Calculated properties

compound & space group & case & method & result \\
\hline
Mo7Co6 & R-3m & +1.5% uniaxial strain parallel to [1-100] & PBEsol & density of electronic states g(E) within roughly 0.4 eV on either side of the Fermi level 1.048 states/eV per atom; ΔE vs. the undeformed cell 2.773 meV/atom; uniaxial stress σ (positive in tension) 4.697 GPa \\
V3ZrS8 & R-3m & - & r2SCAN+D3(BJ) & density of electronic states g(E) within roughly 0.4 eV on either side of the Fermi level 0.440 states/eV per atom; spin polarisation of the electronic states near the Fermi level 84.82 %; maximum local spin moment 1.200 Bohr magnetons \\
Hf7AlC2N2 & Pmm2 & - & r2SCAN-L & density of electronic states g(E) within roughly 0.4 eV on either side of the Fermi level 0.474 states/eV per atom \\
TiMo2Co & Imm2 & 90° spiral magnetic order & LDA & density of electronic states g(E) within roughly 0.4 eV on either side of the Fermi level 1.082 states/eV per atom; maximum local spin moment 0.859 Bohr magnetons; energy relative to the state initialized with parallel spins -2.596 meV per Co atom \\
VMo2NbO8 & P2/m & - & LDA+U & density of electronic states g(E) within roughly 0.4 eV on either side of the Fermi level 0.547 states/eV per atom \\
FeIn2SnO6 & R-3 & spins alternating (10-11) planes & HSE06 & density of electronic states g(E) within roughly 0.4 eV on either side of the Fermi level 0.134 states/eV per atom; maximum local spin moment 3.572 Bohr magnetons \\
HfTiZr2Ta4Ge4 & P4mm & +2% uniaxial strain parallel to [100] & BLYP & density of electronic states g(E) within roughly 0.4 eV on either side of the Fermi level 0.561 states/eV per atom \\
V2Zr2Se7Te & Pm & using the Hf2Zr2Se7Te cell parameters & rev-vdW-DF2 & density of electronic states g(E) within roughly 0.4 eV on either side of the Fermi level 0.605 states/eV per atom; spin polarisation of the electronic states near the Fermi level 72.28 %; maximum local spin moment 1.363 Bohr magnetons \\
Ta2Sn3S6Se4 & P3m1 & - & PBEsol & density of electronic states g(E) within roughly 0.4 eV on either side of the Fermi level 0.280 states/eV per atom \\
Ta2Sn3Te10 & P-3m1 & - & BEEF-vdW & density of electronic states g(E) within roughly 0.4 eV on either side of the Fermi level 0.627 states/eV per atom \\
YHfZr6Cu4 & I4mm & - & r2SCAN+SOC & density of electronic states g(E) within roughly 0.4 eV on either side of the Fermi level 0.664 states/eV per atom \\
Ag3ReF7 & Cm & - & AM05 & density of electronic states g(E) within roughly 0.4 eV on either side of the Fermi level 0.323 states/eV per atom; spin polarisation of the electronic states near the Fermi level 91.08 %; maximum local spin moment 2.401 Bohr magnetons \\